crystal; space group; system; functional; remark; result
La2RhAl3(10-11) surface; P63/mmc; outermost layer half a plane of La, subsurface La and 2 Al; DFT (r2SCAN); -; E_vac − E_F 2.61 eV
Ruddlesden-Popper Sr3Fe2O6(101) surface; -; outermost layer FeO, subsurface O; r²SCAN+U; -; on-site magnetic moment μ of the outermost Fe atoms 3.66 μ_B
Cu2CdSnSe3S; Cm; point defect V_Se, Wyckoff position 4b at (0.14, 0.25, 0.77), most favourable chemical potential limit for the defect; r²SCAN with HSE06 band edges; further charges may be stable; E_f(q = 0, E_F = E_VBM) 1.08 eV
manganese bismuth telluride(0001) surface; R-3m; outermost layer Te, subsurface Bi; r²SCAN+rVV10; -; on-site magnetic moment μ of the outermost Mn atoms 4.47 μ_B
La2Mg16Ag; R3m; neutral point defect V_Ag, under silver-rich conditions; DFT (r2SCAN); -; "defect formation energy (no ionic relaxation) 1.45 eV; net moment change 0.0 μ_B"
CdZnSi2As4(100) surface; I-4; outermost layer As, subsurface As and CdZnSi2, from the bulk band edges; DFT (r2SCAN); -; ionisation energy 5.13 eV
Sr5Al2Sb6; Pnma; Sr vacancy, site 8d at 0.17 0.02 0.46, in the growth that favours it most; r²SCAN+rVV10 with HSE06 band edges; further charges may be stable; E_f(q = -2, E_F = E_VBM) 2.12 eV
Mn2Ge; P-62m; (10-10) surface, ending in Mn over Ge, Mn and Mn2Ge; DFT (r2SCAN); -; surface energy per unit area 1.59 J/m^2
DyPt2Ge2(001) surface; P4/nmm; outermost layer Dy, subsurface Pt and, on the other side, outermost layer Ge, subsurface 2 Pt; DFT (r2SCAN); -; "mean surface energy γ 1.47 J/m^2; isotropic part of the mean tensile surface stress 0.6 N/m"
CsAgBr2(021) surface; Cmcm; outermost layer Cs, subsurface Br; r²SCAN+rVV10; -; calculated E_g,surf 2.52 eV
Zn3GaAlSe6; R3; point defect Ni_Zn; r²SCAN with HSE06 band edges; -; "ε(+/0) − E_v 0.27 eV; donor ionization energy (+/0) 2.31 eV; acceptor ionization energy (0/-) 1.83 eV; E_c − ε(0/-) 0.75 eV"
monoclinic zirconia; -; nearest-neighbor Al_Zr–C_O pair; PBE0; "the host may rearrange around Al_Zr–C_O(+5); Al_Zr–C_O(+5) may not be converged; C_O(+6) may not be converged"; binding energy of the complex (positive if bound) for Al_Zr (q = -1) + C_O (q = +6) ⇌ (Al_Zr-C_O) (q = +5) 2.76 eV
In3GaN4; Cm; point defect Sn_In, 2a (0.49, 0, 0.49); r²SCAN with HSE06 band edges; "further charges may be stable; Its formation energy is below zero at every Fermi level, so either the crystal takes up this defect in bulk, or a competing phase that would limit it isn't listed"; "ε(+/0) − E_v 1.00 eV; donor ionization energy (+/0) 0.01 eV"
Ba2ReO5(001) surface; Pnma; outermost layer Ba, subsurface O; DFT (r2SCAN); The ionisation energy lies outside the usual range, so it may be wrong; out-of-plane displacement of outer barium atoms (positive away from the slab centre) -0.19 angstrom
In7AlP8; F-43m; point defect V_P, crystallographic site 16e, x/a = 0.88, y/b = 0.88, z/c = 0.88; r²SCAN+rVV10 with HSE06 band edges; -; "number of unpaired spins in charge state +1 0.00; number of unpaired spins in charge state 0 1; number of unpaired spins in charge state -1 0.00"
Dy3InN; Pm-3m; (111) surface, ending in half a plane of N over Dy3In; DFT (r2SCAN); -; out-of-plane displacement of outer nitrogen atoms (positive away from the slab centre) -0.43 angstrom
Ba5ZrN4F2(010) surface; Amm2; outermost layer F, subsurface 2 Ba, from the bulk band edges; hybrid DFT (HSE06); The ionisation energy lies outside the usual range, so it may be wrong; ionisation energy 1.75 eV
Ba3ZnNb2O9; P-3m1; Nb vacancy; hybrid DFT (HSE06); -; "acceptor ionization energy (0/-) 1.86 eV; E_c − ε(0/-) 2.49 eV; ε(-/5-) − E_v 2.31 eV; E_c − ε(-/5-) 2.05 eV"
TiVN2(100) surface; P4/mmm; outermost layer half a plane of VN, subsurface TiN; DFT (r2SCAN); -; on-site magnetic moment μ of the outermost V atoms 0.67 μ_B
BaCaMgSbP; Cmc21; point defect Ni_Mg; r²SCAN+rVV10 with HSE06 band edges; -; "number of unpaired spins in charge state +1 3; number of unpaired spins in charge state 0 2; number of unpaired spins in charge state -1 1"
cubic zirconium oxysulfide(111) surface; -; outermost layer 3 O, subsurface Zr, from the bulk band edges; hybrid DFT (HSE06); -; ionisation energy 6.77 eV
Sr3MgRh3(001) surface; Cmcm; outermost layer half a plane of SrRh, subsurface Sr; DFT (r2SCAN); -; E_vac − E_F 2.87 eV
HoPt2; Fd-3m; (111) surface, ending in half a plane of Pt over Ho; DFT (r2SCAN); -; out-of-plane displacement of outer platinum atoms (positive away from the slab centre) -0.06 angstrom
V8GaC4(114) surface; C2/m; outermost layer V8GaC4, subsurface V8GaC4; DFT (r2SCAN); -; E_vac − E_F 3.84 eV